With LAK on r²SCAN geometries, we obtain for an In atom (bonded to 6 O; 3.90 Å from the defect) at an O vacancy (charge +2; the missing O was bonded to 2 Ga and 3 Zn; nearest metals Zn at 2.1 Å, Ga at 2.2 Å, Zn at 2.4 Å, Zn at 2.4 Å and Ga at 2.8 Å) in low-density amorphous structure of InGaZnO4 at 5.53 grams per cubic centimetre (remark: such values missed their lab check, which had only other elements; a learned potential made the glass; includes a lasting rearrangement of the glass) a QCC C_Q for In-115 of -160 MHz.